Q: What does DFT (PBEsol) give for Cd4Pd2Y3 (space group C2/m)?
A: The formation energy is -0.53 eV per atom.

Task: estimate the MS0 result for a neutral Ra vacancy in RaSrBr4 (space group R-3m) (24-atom cell).
Answer: net spin moment of the cell 1.995 μB and largest spin moment on one atom 0.256 μB

Task: estimate the r2SCAN meta-GGA result for Ga6PAs5 (space group P-4m2).
Answer: lattice constant a 3.982 Å and lattice constant c 16.89 Å

Task: estimate the r2SCAN+D3(BJ) result for In substituting for Cd in CdSnZn2O4 (space group Pm) (1 in 4) (remark: doubtful: the moment doesn't fit the electron count, so bands are partly filled on this k-mesh).
Answer: net spin moment of the cell 0.556 μB and largest spin moment on one atom 0.030 μB

Q: What does optB86b-vdW give for Ta substituting for Nb (next to 2 Mo, 4 Nb and 2 W) in Nb2WMo4 (space group Fmm2) (25% Ta)?
A: The density of states within about 0.4 eV of the Fermi level is 0.607 states/eV per atom.

Q: What does HISS give for Co-site Fe in Pt3Co2 (space group I4/mmm) (1 of 10 replaced)?
A: The density of states within about 0.4 eV of the Fermi level is 0.289 states/eV per atom, the spin polarisation near the Fermi level is -26.00 %, the net spin moment of the cell is 28.18 μB and the largest spin moment on one atom is 3.693 μB.

Q: What does r2SCAN meta-GGA give for the (11-20) surface plane of IrBa (space group P6_3/mmc) (thickness t = 7.9 Å) (remark: doubtful)?
A: The density of states within about 0.2 eV of the Fermi level is 0.597 states/eV per atom.

Task: estimate the DFT-LDA result for AlAgZr (space group P6_3/mmc) (remark: doubtful: it includes the strain energy of another functional's geometry).
Answer: formation energy -0.32 eV per atom